According to HSE06-D3(BJ)//r²SCAN+rVV10, the reaction O-Ta(NMe2)4* + H → O-Ta(NMe2)3* + HNMe2 (ligand's removal by a hydrogen atom; following O-H* + Ta(NMe2)5 → O-Ta(NMe2)4* + HNMe2; the grafted Ta is bonded to one O of the surface) on α-cristobalite SiO2(101) with 4.9 single silanols per nm² (1.63 nm² cell) (remark: not checked against measurements; an electron probably moves on adsorption; the surface has already gained unpaired spins) has an adsorption energy before reaction (negative if bound) of -0.65 eV.
At the r²SCAN with half a core hole level, the O atom (of those within 4 Å) whose 1s level changes most at an O vacancy (charge 0) in amorphous InGaZnO4 cooled from the melt at 3 K/ps (remark: such values missed their lab check; a learned potential made the glass; some sites include a lasting rearrangement of the glass) shows a shift of the onset of the O K-edge absorption (relative to the same atom without the defect, mean over 16 sites) of -0.44 eV, a shift of the onset of the O K-edge absorption (relative to the same atom without the defect, lowest of 16 sites) of -1.02 eV, a shift of the onset of the O K-edge absorption (relative to the same atom without the defect, highest of 16 sites) of 0.13 eV, a scatter (1σ) of the shift of the onset of the O K-edge absorption (over 16 sites) of 0.37 eV, a shift of the onset of the O K-edge absorption (relative to the same atom without the defect, mean over the 3 sites where it's bonded to 2 Ga and 2 Zn) of -0.50 eV and a shift of the onset of the O K-edge absorption (relative to the same atom without the defect, mean over the 5 sites where it's bonded to 1 In, 1 Ga and 1 Zn) of -0.65 eV.